First-principles data

Task: estimate the RPA on RPBE's orbitals, for r2SCAN's lowest face result for B2 ScRu.
Answer: RPA surface energy 2.19 J m⁻²

Task: estimate the RPA on RPBE's orbitals, for r2SCAN's lowest face result for LiMgCuAl (space group F-43m).
Answer: RPA surface energy 1.06 J m⁻²

Task: estimate the RPA on RPBE's orbitals, for r2SCAN's lowest face result for AlB2-type zirconium diboride.
Answer: RPA surface energy 3.24 J m⁻²

Task: estimate the RPA on RPBE's orbitals, for r2SCAN+rVV10's lowest face result for B2 HfRu.
Answer: RPA surface energy 2.81 J m⁻²

Q: What does RPA on RPBE's orbitals, for r2SCAN's lowest face give for LaIr$_{2}$In$_{7}$ (space group I4/mmm, No. 139)?
A: The RPA surface energy is 1.04 J m⁻².

Task: estimate the RPA on RPBE's orbitals, for r2SCAN+rVV10's lowest face result for Sc$_{2}$PtSi (space group Amm2, No. 38).
Answer: RPA surface energy 1.41 J m⁻²

Task: estimate the RPA on RPBE's orbitals, for r2SCAN's lowest face result for BaZnBe$_{2}$O$_{4}$ (space group P$\bar{6}$2c, No. 190).
Answer: RPA surface energy 0.85 J m⁻²

Task: estimate the RPA on RPBE's orbitals, for r2SCAN's lowest face result for LiScCuAl (space group F$\bar{4}$3m, No. 216).
Answer: RPA surface energy 1.50 J m⁻²

Task: estimate the RPA on RPBE's orbitals, for r2SCAN+rVV10's lowest face result for Zr2Nb2Pt (space group I4/mmm).
Answer: RPA surface energy 2.11 J m⁻²

Task: estimate the RPA on RPBE's orbitals, for r2SCAN's lowest face result for B2 RuGa.
Answer: RPA surface energy 2.16 J m⁻²

Q: What does RPA on RPBE's orbitals, for r2SCAN+rVV10's lowest face give for HfSe (space group P$\bar{6}$m2, No. 187)?
A: The RPA surface energy is 1.60 J m⁻².

Task: estimate the RPA on RPBE's orbitals, for r2SCAN's lowest face result for B1 scandium monosulfide.
Answer: RPA surface energy 0.77 J m⁻²

Task: estimate the RPA on RPBE's orbitals, for r2SCAN's lowest face result for Zr2CN (space group R-3m).
Answer: RPA surface energy 1.88 J m⁻²

Q: What does RPA on RPBE's orbitals, for r2SCAN+rVV10's lowest face give for rock-salt barium oxide?
A: The RPA surface energy is 0.46 J m⁻².

Q: What does RPA on RPBE's orbitals, for r2SCAN's lowest face give for ErSiH (space group Cmcm, No. 63)?
A: The RPA surface energy is 1.19 J m⁻².

Q: What does RPA on RPBE's orbitals, for r2SCAN's lowest face give for B1 calcium polonide?
A: The RPA surface energy is 0.39 J m⁻².

Q: What does RPA on RPBE's orbitals, for r2SCAN+rVV10's lowest face give for half-Heusler ZrNiBi?
A: The RPA surface energy is 1.03 J m⁻².

Q: What does RPA on RPBE's orbitals, for r2SCAN's lowest face give for LiNi$_{2}$Ga (space group I4/mmm, No. 139)?
A: The RPA surface energy is 1.56 J m⁻².

Task: estimate the RPA on RPBE's orbitals, for r2SCAN's lowest face result for PtAlO2 (space group R-3m).
Answer: RPA surface energy 1.55 J m⁻²

Q: What does RPA on RPBE's orbitals, for r2SCAN's lowest face give for MgIr$_{2}$Al (space group Fm$\bar{3}$m, No. 225)?
A: The RPA surface energy is 2.41 J m⁻².

Task: estimate the RPA on RPBE's orbitals, for r2SCAN+rVV10's lowest face result for LuBeGe (space group P$\bar{6}$m2, No. 187).
Answer: RPA surface energy 1.59 J m⁻²

Task: estimate the RPA on RPBE's orbitals, for r2SCAN's lowest face result for CsCl-type TmCd (space group Pm-3m).
Answer: RPA surface energy 1.24 J m⁻²

Task: estimate the RPA on RPBE's orbitals, for r2SCAN's lowest face result for Sc$_{3}$AlB (space group Pm$\bar{3}$m, No. 221).
Answer: RPA surface energy 1.31 J m⁻²

Q: What does RPA on RPBE's orbitals, for r2SCAN's lowest face give for δ-Ni$_{2}$Al$_{3}$?
A: The RPA surface energy is 1.89 J m⁻².

Task: estimate the RPA on RPBE's orbitals, for r2SCAN's lowest face result for MoAlB MAB phase.
Answer: RPA surface energy 2.02 J m⁻²

Q: What does RPA on RPBE's orbitals, for r2SCAN's lowest face give for TiZn$_{2}$Al (space group P4/mmm, No. 123)?
A: The RPA surface energy is 1.89 J m⁻².

Q: What does RPA on RPBE's orbitals, for r2SCAN+rVV10's lowest face give for Hf2S (space group P63/mmc)?
A: The RPA surface energy is 1.62 J m⁻².

Task: estimate the RPA on RPBE's orbitals, for r2SCAN's lowest face result for CsCl-type nickel beryllide.
Answer: RPA surface energy 2.54 J m⁻²

Task: estimate the RPA on RPBE's orbitals, for r2SCAN's lowest face result for YAu$_{2}$ (space group I4/mmm, No. 139).
Answer: RPA surface energy 1.27 J m⁻²

Q: What does RPA on RPBE's orbitals, for r2SCAN's lowest face give for Y$_{2}$NiAl$_{4}$Ge$_{2}$ (space group I4/mmm, No. 139)?
A: The RPA surface energy is 1.33 J m⁻².

Q: What does RPA on RPBE's orbitals, for r2SCAN+rVV10's lowest face give for La$_{3}$MgN (space group Pm$\bar{3}$m, No. 221)?
A: The RPA surface energy is 0.88 J m⁻².

Task: estimate the RPA on RPBE's orbitals, for r2SCAN's lowest face result for V6OsSi (space group Pm-3).
Answer: RPA surface energy 2.83 J m⁻²